Simulation summary

SiOCH, modeled as methylated amorphous SiO2 with 2.8 Si-CH3 and 1.4 OH per nm², Co(CO)3(NO) adsorbed, 1.45 nm² cell / ωB97M-V//r2SCAN+rVV10 (remark: not checked against measurements; its electronic state is in doubt; one patch of a glass that a learned potential made; the slab may have a lower form) / adsorption energy for molecular (undissociated) adsorption, negative if favourable -0.54 eV